Calculated properties

At the r2SCAN+rVV10 level, RbCuMgTe2 (space group Cmme) shows a m*h,b of 1.5 m_0, an a-axis hole mass mh,a of 1.9 m_0 and a c-axis hole effective mass of 1.9 m_0.